{"formula": "H interstitial in amorphous Ga-Sn-O (Ga:Sn = 1:1)", "xc": "DD-PBE0", "remark": "a learned potential made the glass; not checked against measurements; some of its traps are shallow in r2SCAN, and may ionise in a larger cell", "standard deviation over sites of the energy difference ΔE (hydroxyl adjacent to two trapped electrons minus hydride) at charge -1 [eV]": 0.46}
{"formula": "H interstitial in amorphous In-Ta-O (In:Ta = 5:1)", "xc": "DD-PBE0", "remark": "a learned potential made the glass; not checked against measurements; some of its traps are shallow in r2SCAN, and may ionise in a larger cell", "standard deviation over sites of the energy difference ΔE (hydroxyl adjacent to two trapped electrons minus hydride) at charge -1 [eV]": 0.44}